DFT results

DFT (r2SCAN) gives RbBeP (P63/mmc, hexagonal) a conduction-band effective mass of 0.37 m_0.
rev-vdW-DF2 gives Sb4Se3 (R-3m) a bulk modulus of 41 GPa.
hybrid DFT (HSE06) predicts that Mo2IrO6 (P-3m1) (remark: not the ground state) has a mean density of states in a window of roughly ±0.2 eV centred on E_F of 0.109 states/eV per atom, a spin polarisation near the Fermi level of 4.41 %, an elastic stiffness constant C11 of 363.9 GPa, an elastic stiffness constant C12 of 370.5 GPa, an elastic stiffness constant C13 of 203.6 GPa and an elastic stiffness constant C33 of 523.9 GPa.
DFT (r2SCAN) predicts that LaSb2O4Cl (P4/mmm, tetragonal) has a formation energy from the elements of -2.18 eV/atom.
DFT (PBEsol) predicts that PbZrSe3 (Pm-3m) has an average volume per atom of 27.5 Å3/atom.
PET-OMat-S (machine-learned potential) gives CuV2Se4 (C2/m, monoclinic) a Voigt–Reuss–Hill shear modulus of 28.42 GPa, an aggregate Young's modulus Y (VRH) of 70.09 GPa, a Poisson's ratio (Voigt–Reuss–Hill average) of 0.233, a longitudinal acoustic velocity (polycrystalline average) of 3.619 km s⁻¹, a transverse sound velocity v_t of the polycrystalline aggregate of 2.134 km s⁻¹ and a Debye temperature from elastic constants of 267.2 K.
r²SCAN+D3(BJ) predicts that Sc2CF2 (R-3m) has a conduction-band effective mass of 0.68 m_0.
DFT (r2SCAN) gives CaMg5As4 (P-3m1, trigonal) (biaxially strained by +2% in the (0001) plane, cell otherwise fixed) a theoretical E_gap of 1.37 eV.